rhombohedral Tb2RuAl3 in R-3m by DFT (PBE) → E_form -0.5 eV/atom